At the HSE06 on r²SCAN geometries level, a Zn atom (bonded to 4 O; 3.06 Å from the defect) at an O vacancy (charge +2; the missing O was bonded to 4 Zn; nearest metals Zn at 2.1 Å, Zn at 2.4 Å, Zn at 2.5 Å, Zn at 3.1 Å and Zn at 3.2 Å) in a-InZnO (In:Zn = 1:5) (remark: such values missed their lab check; a learned potential made the glass; includes a lasting rearrangement of the glass) shows a C_Q(⁶⁷Zn) of 24.4 MHz.

According to r2SCAN, layered hexagonal (held flat) AlN with Be on 18.8% of the cation sites and compensating vacancies on 6.25% of the N sites (stress-free, one quasi-random Al39Be9N45 cell) (remark: not checked against measurements) has an energy relative to the wurtzite-type (B4) structure of 184.9 meV per formula unit.

According to HSE06, the complex formed by a fluorine substitutional on oxygen and a hafnium substitutional on silicon in alpha-quartz SiO<sub>2</sub> in P3<sub>2</sub>21, No. 154 (charge 0, spin 1/2, about C1 symmetry, nucleus: O with 2 Si at 1.62 Å, 1.62 Å from the atom with the most spin, the higher in isotropic coupling's size of 2 such) (remark: this charge is never the stable one) has a Fermi contact hyperfine coupling a<sub>iso</sub> of ¹⁷O of -67.8 MHz, a ¹⁷O dipolar hyperfine coupling T (A∥ = a<sub>iso</sub> + 2T) of -16.9 MHz, an eQV_zz/h at the ¹⁷O nucleus of -4.81 MHz, a quadrupole asymmetry parameter of 0.36, a N↑ − N↓ in the atom's Voronoi cell of 0.105 electrons and a s contribution to the site's PAW-sphere spin magnetisation of 0.008 electrons.

At the HSE06-D3(BJ)//r²SCAN+rVV10 with a CCSD(T) cluster correction level, the etch step CF3(g) → CF3 (on the site's neighbour Si), with none of the surface's bonds parted (the first reaction of CF3• near the Si-Si back bond of (*Si)2(*SiF)SiF) on (2×1)-reconstructed Si(100) surface with each dimer atom capped by a single F (cell area 1.18 nm²) (remark: not checked against measurements) shows a pre-reaction adsorption energy (negative = favorable) of -0.18 eV and a ΔE<sub>rxn</sub> from isolated reactants to product of 0.05 eV.

According to r2SCAN, palladium diffusing by the vacancy mechanism in IrO<sub>2</sub> in P4<sub>2</sub>/mnm, No. 136 (substitutional on the Ir site, paired with an Ir vacancy, chemical potentials limited by the elemental phases or spontaneous vacancy formation, competing compounds neglected) (remark: this method missed its lab check; a structure wasn't relaxed in its final electronic state; diffusion in real samples may be far faster) has an activation energy of diffusion with equilibrium vacancies, Ir-rich of 8.38 eV and an activation energy of diffusion with equilibrium vacancies, O-rich of 5.53 eV.

According to harmonic transition-state theory on RPBE//rev-vdW-DF2, the reaction Al(CH<sub>3</sub>CH(CH<sub>2</sub>)CH<sub>3</sub>)* + H* → Al* + CH<sub>3</sub>CH(CH<sub>3</sub>)CH<sub>3</sub>* on Al-terminated NiAl(100) has a log10(k<sub>f</sub>/s⁻¹) at 200 °C, per site at unit coverages of -7.4, a log10(k<sub>f</sub>/s⁻¹) at 300 °C, per site at unit coverages of -3.9, a log10(k<sub>f</sub>/s⁻¹) at 400 °C, per site at unit coverages of -1.4 and a log10 of the reverse rate constant in s⁻¹ at 300 °C, per site at unit coverages of -0.7.

According to r²SCAN with HSE06 band edges, a palladium substitutional on barium in tetragonal BaTiO<sub>3</sub> (remark: the perfect host is probably unstable at 0 K; less sure for a partly filled d or f shell; the host's gap is unsure) has an E(+2/+1) - E<sub>VBM</sub> of 0.84 eV, an E<sub>CBM</sub> - E(+2/+1) of 2.46 eV, an E(+1/0) - E<sub>VBM</sub> of 1.11 eV and an E<sub>CBM</sub> - E(+1/0) of 2.20 eV.

At the PBEsol ΔSCF on r²SCAN+rVV10 geometries level, a C atom (bonded to H and 2 C, and to Ti of the surface; one of 2 alike) of intact adsorbed MgCp2 on bare anatase TiO2(101) (coverage 0.86 per nm²) (remark: its lab check passed, but had no case like this; partly dissociated, with a bond stretched by over 18%) shows a BE(C 1s) relative to E<sub>vac</sub> of the surface prior to adsorption (single-line experimental calibration) of 288.74 eV.

At the r²SCAN-D4/SMD//B3LYP-D4 level, the aqueous reaction H6F2O4Si4 (SMILES F[Si]1(F)O[SiH2]O[SiH2]O[SiH2]O1) + H3PO4 → SiF2(OP(O)(OH)2)(OSiH2OSiH2OSiH2OH) (undissociated molecules at 1 mol/L in pure water, no explicit solvent) (remark: checked against only a few measurements) shows a ΔG at 25 °C of 32.5 kJ/mol.

At the PBEsol on rescaled r²SCAN geometries level, a pair of substitutional molybdenum (replacing ruthenium) and interstitial hydrogen atoms in Ru in P6<sub>3</sub>/mmc, No. 194 (supercell of 96 sites, pair distance 4.51 Å, 1 shared host neighbour, H with 6 neighbouring Ru) (remark: not checked against measurements) shows a binding energy E<sub>b</sub> (positive values indicate an attractive interaction) of 0.008 eV.

At the HSE06 level, an O vacancy with added NH near the interface of SiO2 on the polar faces of 4H-SiC (model 3) (a-SiO<sub>2</sub>, 0.8 Å from interface 1 with the Si-terminated (0001) face of 4H-SiC) (remark: one site in one model; not checked against measurements) shows a passivation reaction energy (negative if exothermic) exchanging atoms with N2 molecules and H2 molecules (Fermi level at mid-gap of 4H-SiC) of -1.70 eV and a passivation reaction energy (negative if exothermic) from NH3, releasing H2 (Fermi level at mid-gap of 4H-SiC) of -0.59 eV.

At the DD-PBE0 on HSE06 geometries level, Cr on Si's site in zinc-blende SiGe in F-43m (an ordered alloy, charge -1, spin 3/2, about C3v symmetry, nucleus: Cr with 4 Ge at 2.45 to 2.46 Å, part of the defect and with the most spin) (remark: transition-metal guests' couplings missed their lab check; may be spin-contaminated; the orbital term is left out, and may be large) shows a ⁵³Cr isotropic HFCC a<sub>iso</sub> of 8.84 MHz and an axial part (A∥ − A<sub>iso</sub>)/2 of the ⁵³Cr hyperfine tensor of -3.36 MHz.

According to HISS, an As vacancy near the interface of pseudomorphic Al0.25Ga0.75As on GaAs(001) (2.1 Å into the Al0.25Ga0.75As from interface 1, at a site bonded to 1 Al + 3 Ga) (remark: one site in one model; a metastable level in HSE06; the same calculation in HSE06 missed its lab check) has a Fermi level position above the GaAs VBM where the stable charge state changes between +3 and +2 of 0.21 eV, a Fermi level position above the GaAs VBM where the stable charge state changes between +2 and +1 of 0.00 eV and a Fermi level position above the GaAs VBM where the stable charge state changes between +1 and 0 of 0.95 eV.

At the ωB97X-D3(BJ) level, the homogeneous gas-phase protolytic reaction between GeH<sub>2</sub>(OH)<sub>2</sub> and H<sub>2</sub>O producing GeH(OH)<sub>3</sub> and H<sub>2</sub> shows a first reactant's reacting Ge–H bond length of 1.53 angstrom, a Mayer bond index for the Ge-H bond that reacts in the first reactant of 0.94, a Hirshfeld charge of Ge in the first reactant of 0.48 e, a d(H–O) of the reacting bond in the second reactant of 0.96 angstrom and a Mayer bond order of the reacting H-O bond in the second reactant of 1.00.

At the RPBE level, a 3-atom Sb cluster on TiN(111) capped by 1 ML F occupying the N sites of the following layer (most stable structure located, not reacted with the substrate) (remark: the same calculation in r2SCAN+rVV10 missed its lab check; an idealized termination) shows a cohesive energy per atom of the adsorbed cluster, including its bonding to the surface, vs. free atoms (positive = bound) of 1.65 eV.

According to LAK on r²SCAN geometries, a Ga atom (bonded to 4 O; 3.76 Å from the defect) at interstitial H (charge -1; as H on metal; nearest metals In at 1.7 Å, Zn at 2.7 Å, Zn at 2.9 Å, Ga at 3.3 Å and Ga at 3.8 Å) in amorphous In-Ga-Zn oxide (In:Ga:Zn = 2:3:1) (remark: such values missed their lab check; a learned potential made the glass; usually not the lowest form at this charge; includes a lasting rearrangement of the glass) has a nuclear quadrupole coupling constant C_Q of ⁷¹Ga of 21.0 MHz.